{"compound": "zirconium ditelluride", "space_group": "R-3m, #166", "system": "+1% (0001) biaxial strain", "method": "LDA", "remark": "without LO-TO splitting", "highest Γ-point phonon frequency [cm⁻¹]": 215}